DFT results

## In2SnTe in I-42d
r2SCAN results
EPC constant λ at a p-type doping level of 0.1 holes/atom (r2SCAN): 0.77
logarithmic average frequency of the Eliashberg function α²F(ω) from r2SCAN with 0.1 doped holes per atom: 5.5 meV
r2SCAN-based critical temperature for superconductivity in anisotropic theory under p-type doping of 0.1 holes per atom: 2.4 K
superconducting Tc at 0.1 holes/atom (r2SCAN): 2.4 K

## Cu2BeSnSe4 in I-4
r2SCAN results
EPC constant λ at a p-type doping level of 0.1 holes/atom (r2SCAN): 0.27
logarithmic average frequency of the Eliashberg function α²F(ω) from r2SCAN with 0.1 doped holes per atom: 13.2 meV
r2SCAN-based critical temperature for superconductivity in anisotropic theory under p-type doping of 0.1 holes per atom: 0.0 K
superconducting Tc at 0.1 holes/atom (r2SCAN): 0.0 K

## Al₃GaSb₄ in P4̄3m, No. 215
r2SCAN results
EPC constant λ at a p-type doping level of 0.1 holes/atom (r2SCAN): 0.35
logarithmic average frequency of the Eliashberg function α²F(ω) from r2SCAN with 0.1 doped holes per atom: 14.2 meV
r2SCAN-based critical temperature for superconductivity in anisotropic theory under p-type doping of 0.1 holes per atom: 0.2 K
superconducting Tc at 0.1 holes/atom (r2SCAN): 0.2 K

## Ag₂GeHgS₃Se in Cm, No. 8
r2SCAN results
EPC constant λ at a p-type doping level of 0.1 holes/atom (r2SCAN): 0.47
logarithmic average frequency of the Eliashberg function α²F(ω) from r2SCAN with 0.1 doped holes per atom: 6.7 meV
r2SCAN-based critical temperature for superconductivity in anisotropic theory under p-type doping of 0.1 holes per atom: 0.7 K
superconducting Tc at 0.1 holes/atom (r2SCAN): 0.6 K

## Ag₃Hg₂In₃Te₈ in P4̄, No. 81
r2SCAN results
EPC constant λ at a p-type doping level of 0.1 holes/atom (r2SCAN): 0.27
logarithmic average frequency of the Eliashberg function α²F(ω) from r2SCAN with 0.1 doped holes per atom: 5.2 meV
r2SCAN-based critical temperature for superconductivity in anisotropic theory under p-type doping of 0.1 holes per atom: 0.0 K
superconducting Tc at 0.1 holes/atom (r2SCAN): 0.0 K

## Ag₂BeSiTe₄ in I4̄, No. 82
r2SCAN results
EPC constant λ at a p-type doping level of 0.1 holes/atom (r2SCAN): 0.49
logarithmic average frequency of the Eliashberg function α²F(ω) from r2SCAN with 0.1 doped holes per atom: 7.9 meV
r2SCAN-based critical temperature for superconductivity in anisotropic theory under p-type doping of 0.1 holes per atom: 0.9 K
superconducting Tc at 0.1 holes/atom (r2SCAN): 0.8 K

## La3Cu3Sb4 in I-43d
r2SCAN results
EPC constant λ at a p-type doping level of 0.1 holes/atom (r2SCAN): 0.39
logarithmic average frequency of the Eliashberg function α²F(ω) from r2SCAN with 0.1 doped holes per atom: 11.4 meV
r2SCAN-based critical temperature for superconductivity in anisotropic theory under p-type doping of 0.1 holes per atom: 0.4 K
superconducting Tc at 0.1 holes/atom (r2SCAN): 0.4 K

## Ag₃S₂SbSe₂ in C2, No. 5
r2SCAN results
EPC constant λ at a p-type doping level of 0.1 holes/atom (r2SCAN): 0.57
logarithmic average frequency of the Eliashberg function α²F(ω) from r2SCAN with 0.1 doped holes per atom: 7.5 meV
r2SCAN-based critical temperature for superconductivity in anisotropic theory under p-type doping of 0.1 holes per atom: 1.6 K
superconducting Tc at 0.1 holes/atom (r2SCAN): 1.4 K

## CdSTe₄Zn₄ in Imm2, No. 44
r2SCAN results
EPC constant λ at a p-type doping level of 0.1 holes/atom (r2SCAN): 0.30
logarithmic average frequency of the Eliashberg function α²F(ω) from r2SCAN with 0.1 doped holes per atom: 9.2 meV
r2SCAN-based critical temperature for superconductivity in anisotropic theory under p-type doping of 0.1 holes per atom: 0.0 K
superconducting Tc at 0.1 holes/atom (r2SCAN): 0.0 K

## GeSe₂ in P3̄m1, No. 164
r2SCAN results
EPC constant λ at a p-type doping level of 0.1 holes/atom (r2SCAN): 0.78
logarithmic average frequency of the Eliashberg function α²F(ω) from r2SCAN with 0.1 doped holes per atom: 6.7 meV
r2SCAN-based critical temperature for superconductivity in anisotropic theory under p-type doping of 0.1 holes per atom: 3.2 K
superconducting Tc at 0.1 holes/atom (r2SCAN): 3.0 K

## chalcopyrite CuGaS2 in I-42d
r2SCAN results
EPC constant λ at a p-type doping level of 0.1 holes/atom (r2SCAN): 0.20
logarithmic average frequency of the Eliashberg function α²F(ω) from r2SCAN with 0.1 doped holes per atom: 16.0 meV
r2SCAN-based critical temperature for superconductivity in anisotropic theory under p-type doping of 0.1 holes per atom: 0.0 K
superconducting Tc at 0.1 holes/atom (r2SCAN): 0.0 K

## Bi₄PbTe₇ in P3̄m1, No. 164
r2SCAN results
EPC constant λ at a p-type doping level of 0.1 holes/atom (r2SCAN): 0.57
logarithmic average frequency of the Eliashberg function α²F(ω) from r2SCAN with 0.1 doped holes per atom: 5.6 meV
r2SCAN-based critical temperature for superconductivity in anisotropic theory under p-type doping of 0.1 holes per atom: 1.2 K
superconducting Tc at 0.1 holes/atom (r2SCAN): 1.1 K